[PBEsol on r2SCAN+rVV10 geometries] a free-standing (-111) film of 6 cation layers cut from monoclinic (P21/c) Hf0.5Zr0.5O2, Hf and Zr in alternate planes, bare, doped with 2 In for Hf and 1 O vacancy per 44 Å² cell, dopants in the second cation layer (remark: the same calculation in r2SCAN+rVV10 missed its lab check; includes a move of the O vacancy to the surface): ΔE_seg(In) relative to the middle of the film, < 0 if favorable = -0.264 eV per In
[r2SCAN+rVV10] a free-standing (10-10) film of 6 cation layers cut from wurtzite (P63mc) ZnO, 2×1 cell, bare, doped with 1 In for Zn and 1 N for O per 34 Å² cell, dopants in the second cation layer (remark: this method missed its lab check): ΔE_seg(In) relative to the middle of the film, < 0 if favorable = -0.115 eV per In